Simulation summary

LAK on r2SCAN geometries run on amorphous indium-zinc oxide (5:1 In:Zn), O atom (neighbours Zn at 1.98 Å (which has 4 O), In at 2.09 Å (5 O), In at 2.30 Å (6 O), In at 2.31 Å (5 O); 2.71 Å from the defect) at interstitial H (charge -1; as H on metal; nearest metals In at 1.8 Å, In at 2.6 Å, In at 2.7 Å, In at 3.0 Å and In at 3.1 Å) (remark: such values missed their lab check; a learned potential made the glass; usually not the lowest form at this charge) finished: ¹⁷O quadrupolar coupling constant C_Q = 3.04 MHz, quadrupole asymmetry parameter η = 0.23
r2SCAN+rVV10 run on (111)-oriented CoSi2 with a bare surface ending in the atomic planes Si, Co, Si, surface Co atom (bonded to 7 Si, and to Mo of the adsorbate; 0.6 Å below the adsorbate-free surface's top heavy atom) beside reacted Mo(CO)6 (split into C5MoO5 (on Co and Si) and CO (on Co)), surface concentration Γ = 0.91 nm⁻² (remark: other products may be lower) finished: smallest bonded Co–Si distance = 2.21 Å, longest Co–Si bond length = 2.33 Å, r(Co_surf–Mo_ads) = 2.98 Å
ωB97X-D3(BJ) run on gaseous PbH⁺, singlet, cation of: lead monohydride finished: Pb–H separation = 1.813 Å
transition-state theory on RPBE//r2SCAN+rVV10 run on Cl-passivated Si(001)-(2×1), reaction H2(g) + Cl* → H* + HCl(g) (exchange with a surface group; the two bonds swap partners) at a surface Ge atom next to Si, slab model with a 2.36 nm² lateral cell (remark: not checked against measurements; other bonds change too) finished: log10 r (r in s⁻¹ per free site), from the gas phase at 1 Torr and 400 °C = -12.1, log10 r (r in s⁻¹ per free site), from the gas phase at 1 Torr and 600 °C = -8.4, log10 r (r in s⁻¹ per free site), from the gas phase at 1 Torr and 800 °C = -6.1, log10 r (r in s⁻¹ per free site), from the gas phase at 1 Torr and 1000 °C = -4.4
PBEsol ΔSCF on r2SCAN+rVV10 geometries run on bare Ru(0001), C atom (bonded to H, O and C, and to 2 Ru of the surface) of intact adsorbed MeCHO, coverage 0.99 per nm² (remark: at best metastable, as a reacted form is lower) finished: C 1s binding energy (referenced to the Fermi level, calibrated to one measured line) = 285.75 eV
RPBE at r2SCAN's lattice run on 4H-SiC (P63mc), B on Si's site next to F on C's site, 4H polytype, charge +2, Cs symmetry finished: ⟨d(B–C)⟩ over 3 C neighbors of the defect B = 1.629 Å, ⟨d(F–Si)⟩ over 2 Si neighbors of the defect F = 1.992 Å
PBEsol run on Al2Ti (Cmmm), Ti on Al's site, the 2d Al site, with the a axis shorter than b (remark: it's magnetic in only some functionals) finished: Ti defect site moment along the supercell's total magnetic moment = 0.00 μB
r2SCAN on HSE06 geometries run on diamond cubic Si (Fd-3m), interstitial Mn, charge 0, spin 3/2, about C3v symmetry, nucleus: Si with 4 Si at 2.35 to 2.36 Å, 4.5 Å from the atom with the most spin, mean of 6 alike (remark: the isotropic part lacks core polarization) finished: A_iso(²⁹Si) = 3.26 MHz, silicon-29 dipolar hyperfine coupling constant (A∥ − A_iso)/2 = -0.26 MHz
PBE0-D3(BJ)//ωB97X-D3(BJ) run on gas-phase dissociative ionization e⁻ + ZnH(tBu) → Zn(tBu) + H⁺ + 2 e⁻ (remark: not checked against measurements) finished: 0 K thermochemical threshold energy = 16.65 eV
HSE06 run on monoclinic InGaZnO4 (IGZO) (P2/m, monoclinic), selenium dopant on an oxygen site, no cation disorder, O site with first shell of 1 Ga + 3 In at mean distance 2.15 Å, net spin moment 0 μB in charge state +4 and 1 μB in charge state +3 (remark: it has rearranged away from the named sites; one charge is never the lowest (negative U); an unsure charge correction) finished: (4+/3+) CTL above the VBM = 1.71 eV, (4+/3+) CTL below the CBM = 1.31 eV
r2SCAN+rVV10 run on freestanding ZrO2 membrane with (101) faces and 12 cation layers, derived from the polar oIII polymorph (Pca2_1), spontaneous polarization along c, (1×2) supercell, 1 O²⁻/74 Å² shifted from the − face to the + face (remark: not checked against measurements) finished: projection of the mid-slab polar displacement onto its bulk direction, normalized by the bulk magnitude = 105 %, size of the in-plane polar shift between the cation and anion sublattices in the middle of the film = 0.208 Å, out-of-plane cation displacement relative to the anions at the slab centre (towards the positive face) = 0.223 Å
ωB97M-V//ωB97X-D3(BJ) run on gaseous FeF(CO)4, name: tetracarbonylfluoroiron (remark: a ground state's spin is unsure) finished: positive-ion energy change on relaxing from the neutral's geometry = -0.59 eV
DD-RSH-CAM run on monoclinic Al7BN8 (Cm, monoclinic), interstitial oxygen, alloy with an ordered atomic arrangement (remark: a lower state may be missing; a charge may not be stable; the guest may have taken a host atom's site; this method missed its lab check) finished: (4+/2+) CTL above the VBM = 0.04 eV, (4+/2+) CTL below the CBM = 5.87 eV
r2SCAN run on In-Ga-Zn oxide (amorphous, 1:3:2 metal atomic ratio), O atom (bonded to 2 In and 1 Ga; 3.38 Å from the defect) at interstitial H (charge +1; as a hydroxyl; nearest metals Ga at 2.5 Å, Ga at 2.6 Å, In at 2.9 Å, In at 3.3 Å and Zn at 3.5 Å) (remark: not checked against measurements; a learned potential made the glass; without the cell's charged background, about 0.2 eV higher per unit of positive charge; with the core hole its sign may differ) finished: initial-state O 1s binding energy relative to the average for oxygen in the defect-free film = -0.04 eV, initial-state O 1s core-level binding energy shift relative to the same atom in the defect-free structure = -0.02 eV
r2SCAN run on F interstitial at the coincidence-site-lattice interface between RuAl(110) and Ti-terminated TiN(111), solute coverage 1 atom per 1.64 nm², 13:21 coincidence cell, 11.3° rotation, TiN strained 1.7% and -1.2% (remark: not checked against measurements; an idealized interface, with no sites tried inside the TiN; the conductor would break within itself first) finished: free-surface segregation energy from an interstitial site in bulk RuAl (negative if bound), solute on the TiN fracture surface = -6.34 eV
ωB97M-V//ωB97X-D3(BJ) run on the gas-phase dissociative ionization e⁻ + GeMe(NH2) → GeMe + NH2⁺ + 2 e⁻ (remark: not checked against measurements) finished: 0 K thermochemical threshold energy = 14.87 eV
PBEsol on r2SCAN geometries run on hexagonal GaN (gallium(III) nitride) (P63mc, hexagonal), Zr solute atom at an Ga lattice site near the I1 SF on (0001), net charge +1 e (remark: not checked against measurements) finished: dopant segregation energy at the site closest to the fault plane, taken from the side of the polar fault with the lower dopant energy, negative values meaning segregation is favored = 0.040 eV, minimum segregation energy over sites near the planar fault, for the side of the polar fault on which the defect has the lower energy, negative if bound to the fault = 0.009 eV
HSE06 run on wurtzite zinc(II) oxide, cerium dopant on a zinc site (remark: not checked against measurements) finished: ZPL energy for hole capture by the +1 charge state = 1.38 eV, relaxation energy for hole capture in charge state +1 = 0.98 eV, average phonon energy ⟨ħω⟩ for hole trapping at a defect of charge +1 = 66 meV, lower bound on the Huang–Rhys factor S for hole capture in charge state +1 = 15.0, classical energy barrier for hole capture by multiphonon emission at charge +1 = 0.04 eV
detailed balance with unit sticking on rev-vdW-DF2 run on SiCl4/RhSi(011) (MnP-type, Si-terminated, axes b < a < c) (remark: this method missed its lab check on binding energies) finished: base-10 logarithm of the desorption rate constant in s⁻¹ at 200 °C = 11.7, base-10 logarithm of the desorption rate constant in s⁻¹ at 300 °C = 12.3, base-10 logarithm of the desorption rate constant in s⁻¹ at 400 °C = 12.6
r2SCAN+rVV10 run on OH-covered Cu2O(100) (5.6 bridging OH per nm²), a model for native Cu oxide, tetrakis(dimethylamido)hafnium adsorbed on a full inhibitor layer of ethanol (bound by EtOH + OH* → C2H5O* + H2O; 5.6 per nm²), 1.43 nm² of surface per supercell finished: shortest distance from the molecule's Hf to an inhibitor's H = 3.44 Å, h(Hf) of the precursor above the uppermost heavy atom of the unperturbed layer = 4.2 Å, adsorbate net charge from Bader analysis = 0.01 e
harmonic transition-state theory on r2SCAN+rVV10//rev-vdW-DF2 run on the reaction Ti(C2H5)Br3* → TiBr3* + C2H5* on Al-terminated γ-TiAl(110) (remark: the same calculation in rev-vdW-DF2 missed its lab check on barriers; the energy of spin polarization is rev-vdW-DF2's; the slab's lower magnetic state isn't used) finished: base-10 logarithm of the per-site reverse rate constant in s⁻¹ at 300 °C and unit coverages = 9.2
r2SCAN+rVV10 run on Sn_3/α-cristobalite SiO2(101), F coverage 4.9 per nm², adsorption only, no surface reaction (remark: this method missed its lab check) finished: energy of the heaped or upright form less the flat-lying form = 0.10 eV
PBE0-D3(BJ) on r2SCAN+rVV10 geometries run on silicon (amorphous, hydrogenated, 10 at.% H, cell formula H12Si108), one HF molecule, bottleneck of a single cell, Si11 ring, center 1.46 Å from nearest unperturbed host atom, min. contact H–H 1.22 Å (remark: not checked against measurements; a learned potential made the glass; for the intact gas, which may also react with the glass; a lower path may be missing) finished: ETS − E_gas for permeation (TS: highest point of the easiest path through the glass, gas: free-gas reference state) = 1.10 eV, diffusion activation energy ED (maximum along the most favourable pathway through the glass, measured from the most stable site) = 1.26 eV
r2SCAN+rVV10//rev-vdW-DF2 run on hydrogenation of hfac* by HCOOH* to hfacH* and HCOO* on Rh(111), Hhfac: hexafluoroacetylacetone (enol), hfac: hexafluoroacetylacetonate (remark: the same calculation in rev-vdW-DF2 missed its lab check; a lower minimum lies just before the saddle; the slab's lower magnetic state isn't used; the top lies below the separated reactants or products) finished: energy barrier measured from the isolated adsorbed reactants = -0.08 eV
HISS run on one added water molecule (whole or as two hydroxyls) in amorphous In-Ga oxide (In:Ga = 1:1), at a site beside a void where it rests at charge 0 as two hydroxyls, with O bonded to Ga at 1.86 Å, In at 2.05 Å, and O bonded to In at 2.12 Å, In at 2.17 Å (remark: a learned potential made the glass; not checked against measurements, and a related check on crystals missed; one site in one model; includes a lasting rearrangement of the glass) finished: energy of two hydroxyls relative to the intact molecule = -0.60 eV
DD-RSH-CAM run on 2H-molybdenum ditelluride, nitrogen dopant on a tellurium site (remark: a less sure level; this method missed its lab check) finished: (0/−) CTL above the VBM = 0.55 eV, (0/−) CTL below the CBM = 0.59 eV
HSE06 run on hydrogen-occupied oxygen vacancy (one H) in a-In-Ga-Zn-O, metal atomic ratio In:Ga:Zn = 2:1:1, mean across sites (remark: a learned potential made the glass; not checked against measurements; leaves out levels buried in the valence band, so may be too shallow; some of its traps are shallow in r2SCAN, and may ionise in a larger cell) finished: occupied Kohn–Sham defect level relative to the CBM, q = -1 = -0.72 eV
CCSD(T)//ωB97X-D3(BJ) run on vapor-phase conversion of Ir(CH2CHCH2)(CO)3 into IrH(CH2CHCH2)Cl(CO)3 via HCl oxidative addition (remark: the same calculation in ωB97M-V missed its lab check on transition metals' reaction enthalpies; the path may end in a higher isomer of the product) finished: ΔHr(T = 298 K) = -22.4 kJ/mol
transition-state theory on r2SCAN+rVV10 run on a-Al2O3 with an OH site density of 7.2 sites/nm², reaction [C4H10O3P]* + Mo(PhEt)2 → [C4H10O3P]Mo(PhEt)* + PhEt (Mo(PhEt)2 = bis(ethylbenzene)molybdenum) at a full inhibitor layer of butylphosphonic acid (bound by BuPO3H2 + OH* → PC4H10O3* + H2O; 5.4 per nm²), less one molecule per cell,, 1.11 nm² supercell, gas pressure 10 Pa (remark: not checked against measurements; crowded by its periodic images; from a constrained structure, not a true saddle; one patch of a glass that a learned potential made; the products lie above the transition state; the reference layer relaxed to a lower form; the separated products may be too high; the slab has a lower form; with estimated vibrations) finished: log10(net TOF / s⁻¹) at 150 °C, without competing reactions = -23.9, log10(net TOF / s⁻¹) at 250 °C, without competing reactions = -19.1, log10(net TOF / s⁻¹) at 350 °C, without competing reactions = -16.0
PBEsol run on bismuth at the Σ9 (221)[1-10] symmetric tilt grain boundary in fcc copper, Γ = 1/0.77 atoms/nm² (remark: only its sign in r2SCAN was checked against measurements) finished: ΔW_sep per solute atom (Rice-Wang), as-cleaved solute site, negative for embrittlement = -1.87 eV
r2SCAN run on amorphous In-Ga-Zn oxide (In:Ga:Zn = 2:1:3), O atom (bonded to 3 In and 1 Ga at 1.91 to 2.34 Å), defect-free, quenched sample 1 (remark: such values missed their lab check; a learned potential made the glass) finished: ¹⁷O quadrupolar coupling constant C_Q = 2.57 MHz, quadrupole asymmetry parameter η = 0.53
RPBE run on O at the coincidence interface of Rh(111) with Si-terminated 3C-SiC(111), one solute atom per 0.75 nm², matched at 4:3 surface cells, rotated by 30°, SiC strained by 0.7% and 0.7% (remark: not checked against measurements; an idealized interface, with no sites tried inside the SiC) finished: solute binding energy at the most stable site relative to an interstitial site in bulk Rh, negative if bound = -1.85 eV